Computed values

DFT-PBEsol run on BaFS (C2/m) finished: bulk modulus K = 49 GPa
DFT-PBEsol run on In3SSe3 (R-3m) finished: ΔHf = -0.47 eV per atom
DFT-HSE06 run on AlAs2In (P3m1) finished: average volume per atom = 25.5 Å^3/atom
SCAN run on Ag2BaMgO8V2 (P-3) (remark: doubtful: it includes the strain energy of another functional's geometry) finished: ΔHf = -2.41 eV per atom
GLLB-SC run on Mg2CdHgTe4 (I-4), +3% biaxial strain in the (001) plane, other dimensions held finished: direction-averaged hole mass mh (harmonic mean) = 0.372 m_0
HSE06+D3 run on C7H3F2As (P21/m), at 2 GPa finished: calculated direct band gap = 3.135 eV
DFT-r2SCAN run on CdGeO6Te (P312) finished: elastic stiffness coefficient c13 = 75.84 GPa, elastic stiffness coefficient c33 = 152.5 GPa, elastic stiffness coefficient c44 = 43.12 GPa, Poisson's ratio (Hill) = 0.307, longitudinal wave speed cL in a polycrystal = 5.929 km/s, transverse wave speed cT in a polycrystalline solid = 3.126 km/s
DFT-PBEsol run on AlF10GaNa4 (C2/m), +1.8% shear, axes [100] and [010] finished: energy at which optical absorption first reaches 10 per micrometre = 6.787 eV, optical reflectance for 589 nm light = 2.566 %, 589 nm refractive index = 1.381, k at 589 nm = 0.000, 193 nm refractive index = 1.593, k at 193 nm = 0.079